rhodium metal in Fm3̄m
functional: revPBE+D3
lattice constant a: 3.776 Å
experiment: a = 3.794 Å (fcc)